DFT results

[r2SCAN] SrAuGe3 (I4mm): permittivity at 633 nm (ε1) = 2.3, permittivity at 633 nm (ε2) = 18
[r2SCAN] Mo3RuBe8 (P3m1, trigonal): permittivity at 633 nm (ε1) = 0.84, permittivity at 633 nm (ε2) = 26
[r2SCAN] Y2ScRu3 (Cmmm): permittivity at 633 nm (ε1) = 1.7, permittivity at 633 nm (ε2) = 11
[r²SCAN+rVV10] Eu4AsSe3 (I4/mmm, tetragonal): permittivity at 633 nm (ε1) = 6.0, permittivity at 633 nm (ε2) = 2.8
[r2SCAN] BaPdZnAl (R3m, rhombohedral): permittivity at 633 nm (ε1) = -6.9, permittivity at 633 nm (ε2) = 10
[r2SCAN] WMoRhPt (Pmmm): permittivity at 633 nm (ε1) = -0.91, permittivity at 633 nm (ε2) = 37
[r2SCAN] ZrAlGe (Cmcm, orthorhombic): permittivity at 633 nm (ε1) = 7.6, permittivity at 633 nm (ε2) = 23
[r²SCAN+rVV10] HgGeSe (P2_1/m, monoclinic): permittivity at 633 nm (ε1) = 10, permittivity at 633 nm (ε2) = 22